Computed values

Si vacancy near the interface of nitrided SiO2 on Si0.75Ge0.25(110) strained to Si, 8.5 Å into the Si0.75Ge0.25 from interface 1, at a site bonded to 3 Ge + 1 Si | r²SCAN (remark: one site in one model; shallow levels aren't counted) | stable charge state at the VBM of Si0.75Ge0.25 0.00 e | most stable defect charge when the Fermi energy is at the bottom of the Si0.75Ge0.25 conduction band -1 e